Crystal, Space group, Case, Method, Remark, Result
amorphous-phase GeSe2, -, "reaction Ge-Se + HF → Ge-F + H-Se of one molecule with one Ge-Se bond, at the TS of a reactive Ge–Se bond of 2.4 Å, one chosen for a low product, attacked Ge bound to 4 Se, leaving Se bound to 2 Ge, angle 79° to the bond", r²SCAN+rVV10, a learned potential made the glass; the highest of 2 saddles, imaginary vibrational frequency with the remaining glass atoms frozen 884 cm⁻¹; d(Ge–Se) between the attacked and leaving atoms 2.52 angstrom; distance of the molecule's fluorine atom from the attacked germanium atom 2.13 angstrom; r(F_mol···H_transferred) 1.43 angstrom; d(Se_leaving–H_transferred) 1.60 angstrom
alpha-Ga2O3, R-3c, Ag_i defect, HSE06 hybrid DFT, a lower state may be missing; less sure for a partly filled d or f shell; the host's gap may be too narrow; this method missed its lab check, (+3/+2) thermodynamic transition level above the valence band edge 1.38 eV; (+3/+2) thermodynamic transition level below the conduction band edge 3.25 eV; (+2/+1) thermodynamic transition level above the valence band edge 1.84 eV; (+2/+1) thermodynamic transition level below the conduction band edge 2.79 eV
"F_i defect in amorphous In-Ga oxide, cation ratio In:Ga = 2:1", -, "defect charge -1, fluoride anion with Ga–F and In–F bonds of 1.98 and 2.26 Å, respectively", r2SCAN meta-GGA, a learned potential made the glass, harmonic wavenumber of the highest localised defect vibration (host immobilised) 356 cm⁻¹; QTAIM charge of that F atom -0.80 e
gaseous MnCp(CO)2(PF3)⁺, -, "doublet, cation of: dicarbonyl(cyclopentadienyl)(trifluorophosphine)manganese", ωB97X-D3(BJ), -, Cp–Mn–P bond angle 119 °